DFT results

1. HfO2 in Pca21, Y on Hf's site next to Y on Hf's site, charge -1, spin 1/2, about C1 symmetry, nucleus: Hf with 7 O at 2.05 to 2.21 Å, 2.12 Å from the atom with the most spin: r2SCAN on HSE06 geometries (remark: this charge is never the stable one; the electron may be partly the host's own) integrated spin magnetization in the atom's Voronoi volume -0.012 electrons
2. 4H-silicon carbide, Be atom occupying a Si lattice site next to a Ti atom occupying a Si lattice site, 4H polytype, charge -1, spin 1/2, on the hexagonal site of Si and the quasi-cubic site of Si, about C1 symmetry, nucleus: Si with 4 C at 1.86 to 1.90 Å, 1.86 Å from the atom with the most spin, the 3rd highest in isotropic coupling's size of 3 such: HSE06 integrated spin magnetization in the atom's Voronoi volume 0.005 electrons, integrated s spin density inside the atomic PAW sphere -0.003 electrons, spin-up minus spin-down p occupation in the atom's PAW sphere -0.007 electrons, atomic d spin population ρ_d (PAW sphere) 0.009 electrons
3. ordered Hf0.5Zr0.5O2 in No. 7, Al atom occupying a Zr lattice site next to a W atom occupying a Hf lattice site, polar orthorhombic phase, Hf and Zr in alternate (001) planes, charge -3, spin 1, about C1 symmetry, nucleus: Zr with 7 O at 2.04 to 2.29 Å, 3.44 Å from the atom with the most spin: PBEsol on HSE06 geometries integrated spin magnetization in the atom's Voronoi volume 0.019 electrons
4. β-Si3N4 in P63/m, interstitial Ir, charge +2, spin 1/2, about Ci symmetry, nucleus: Si with 4 N at 1.71 to 1.76 Å, 3.51 Å from the atom with the most spin, mean of 2 alike: r2SCAN on HSE06 geometries integrated spin magnetization in the atom's Voronoi volume 0.003 electrons
5. silicon-I, Bi–vacancy pair (E center), charge 0, spin 1/2, about Cs symmetry, nucleus: Si with 3 Si at 2.34 to 2.35 Å and 1 Bi at 2.71 Å, 4.52 Å from the atom with the most spin, mean of 2 alike: r2SCAN on HSE06 geometries (remark: the ground state is unsure; may be spin-contaminated) integrated spin magnetization in the atom's Voronoi volume 0.091 electrons
6. monoclinic ZrO2 in P21/c, Os on Zr's site, charge -3, spin 1/2, about C1 symmetry, nucleus: Zr with 7 O at 2.10 to 2.25 Å, 2.9 Å from the atom with the most spin: DD-PBE0 on HSE06 geometries (remark: this charge is never the stable one) integrated spin magnetization in the atom's Voronoi volume -0.032 electrons
7. BN in F-43m, Ni on B's site, charge 0, spin 3/2, about Td symmetry, nucleus: Ni with 4 N at 1.79 Å, part of the defect and with the most spin: PBEsol on HSE06 geometries integrated spin magnetization in the atom's Voronoi volume 1.564 electrons
8. HfSiO4 in I41/amd, Sn on Hf's site, charge -1, spin 1/2, about D2d symmetry, nucleus: Hf with 8 O at 2.08 to 2.27 Å, 6.59 Å from the atom with the most spin, mean of 4 alike: r2SCAN on HSE06 geometries (remark: this charge is never the stable one) integrated spin magnetization in the atom's Voronoi volume 0.002 electrons